[rev-vdW-DF2] Mo(PF2)(PF3)3 on Mo(110): nearest-neighbor distance from adsorbate Mo to surface Mo = 2.68 Å, minimum adsorbate–surface P–Mo distance = 2.37 Å, minimum adsorbate–surface F–Mo distance = 2.32 Å, longest Mo-P bond length in the adsorbate = 2.42 Å, longest F-P bond length in the adsorbate = 1.72 Å